Simulation summary

At the harmonic transition-state theory on RPBE//rev-vdW-DF2 level, the reaction CH3C(CH)CHC(CH2)CH2* + O* → CH3C(C)CHC(CH2)CH2* + OH* on the Ru(10-15) surface shows a log₁₀(k1/s⁻¹), forward step, per site with θ = 1 for each adsorbed reactant, T = 200 °C of 0.2, a log₁₀(k1/s⁻¹), forward step, per site with θ = 1 for each adsorbed reactant, T = 300 °C of 2.4, a log₁₀(k1/s⁻¹), forward step, per site with θ = 1 for each adsorbed reactant, T = 400 °C of 4.0 and a lg(k_rev/s⁻¹) at 300 °C, site-normalised, unit coverages of 0.7.

According to harmonic transition-state theory on r2SCAN+rVV10//rev-vdW-DF2, the bond scission of adsorbed HCOO that gives CO2* and H* on rhodium (211) (remark: the same calculation in rev-vdW-DF2 missed its lab check on barriers; the slab's lower magnetic state isn't used) has a log10 of the forward rate constant in s⁻¹ at 200 °C of 3.1, a log10 of the forward rate constant in s⁻¹ at 300 °C of 4.8, a log10 of the forward rate constant in s⁻¹ at 400 °C of 6.0 and a lg(k_rev/s⁻¹) at 300 °C, site-normalised, unit coverages of 2.6.